Simulation summary

Bi4Sb2Te5Se (P3m1), neutral Sb-on-Bi antisite (site 3 of 4), 36-atom cell, from the pure elements by PBE+D4 (remark: doubtful: it includes the strain energy of another functional's geometry) → E_form 0.31 eV
Al3As2Sb (I-4m2), neutral Al vacancy (next to 4 As), 54-atom cell, from the pure elements by PBE+D3(BJ) (remark: doubtful: it includes the strain energy of another functional's geometry) → E_form 3.54 eV
(11-20) Sc3InN4 surface (R-3m), 6.5-Å-thick slab by GGA-PBE → surface energy γ 2.10 J m-2
WMo3Te3S2Se3 (Pm) by r2SCAN+rVV10 → theoretical density 7.286 g/cm^3, mean distance to the closest neighbouring atom 2.536 angstrom, cell parameter a 5.786 angstrom, unit cell dimension b 3.359 angstrom, cell length c 13.55 angstrom, lattice angle β of the conventional cell 90.89 degrees
PdTa2S2Se4 (Cm), 2D slab, 2 layers thick by PBE+D3(BJ) → near-Fermi-level density of states (DOS, window half-width ≈ 0.2 eV) 0.148 states/eV per atom
(001) huebnerite manganese tungstate surface, 7.5-Å-thick slab by GGA-PBEsol → electron affinity 4.55 eV
Na3Y3Se5S (Cm) by TPSS (remark: doubtful: it includes the strain energy of another functional's geometry) → ΔH_mix relative to NaYS2 (R-3m) and NaYSe2 (R-3m) 3.025 meV/atom
GeSc2SeTe3 (Imm2) by r²SCAN → cell parameter a 5.792 angstrom, unit cell dimension b 5.864 angstrom, cell length c 11.53 angstrom, theoretical density 5.292 g/cm^3, mean distance to the closest neighbouring atom 2.761 angstrom, minimum interatomic distance 2.526 angstrom
Ga2PAs (Pmn21) by GFN1-xTB (tight binding) → Debye temperature ΘD from the average sound velocity 322.1 K
ScSbSeTe2 (Cm), point defect Sn_Sc (9-fold site), 1 of 6 replaced by PBE+D3(BJ) → cell parameter a 13.97 angstrom, unit cell dimension b 3.895 angstrom, cell length c 9.977 angstrom, mean dopant–neighbour distance over the 9 closest atoms 3.274 angstrom, volume change per atom 2.010 %
Co2NiSi6 (I4/mmm) by r²SCAN → V/N 12.6 Å^3/atom
YAuCu4 (F-43m), neutral Au-on-Cu antisite, 24-atom cell, from the pure elements by GGA-PBE → E_form -0.32 eV